First-principles data

hybrid DFT (HSE06) run on ZrPtO4 in I41md finished: calculated band-gap energy = 2.75 eV
DFT (r2SCAN) run on Ba2AgAu in P3m1 finished: average volume per atom = 43.7 Å³ per atom
DFT-PBEsol run on Pd₂HfMg in Fm3̄m, No. 225 finished: heat of formation = -0.70 eV atom⁻¹
DFT (r2SCAN) run on Sc₃Y₂N₅ in C2/m, No. 12 finished: heat of formation = -2.05 eV atom⁻¹
HSEsol run on NiPtSi in P3m1, No. 156, under uniaxial strain of +2.4% in the [11̄00] direction finished: N(E) within ~0.2 eV of E_F = 0.302 states/eV per atom, strain-induced change in total energy = 3.149 meV/atom, uniaxial stress (tension positive) = 2.871 GPa
PET-OMAD-S (machine-learned potential) run on CuTl₂SbS₄ in I4̄2m, No. 121 finished: lowest q = 0 optical phonon frequency ν_opt (minus sign if imaginary) = 10.79 cm⁻¹
DFT (r2SCAN) run on Hg₂CuBSe₂S₂ in Pmn2₁, No. 31 finished: lowest q = 0 optical phonon frequency ν_opt (minus sign if imaginary) = 20.01 cm⁻¹
HSE03 run on V₂TiC₂N in C2, No. 5 finished: N(E) within ~0.4 eV of E_F = 0.428 states/eV per atom, mixing energy relative to Ti₃C₂N and V₃C₂N in the Immm structure = 19.11 meV/atom
PET-OMat-S (machine-learned potential) run on SrAl2P2 in R-3m finished: average volume per atom = 23.0 Å³ per atom
OFR2 run on AlCu₃ in I4/mmm, No. 139 finished: average volume per atom = 11.9 Å³ per atom
hybrid DFT (HSE06) run on SnAu₂ in I4/mmm, No. 139 finished: N(E) within ~0.2 eV of E_F = 0.232 states/eV per atom
HSE06+D3(BJ) run on ordered Hf₀.₅Zr₀.₂₅Ti₀.₂₅Se₂ in P3m1, No. 156 finished: average volume per atom = 23.0 Å³ per atom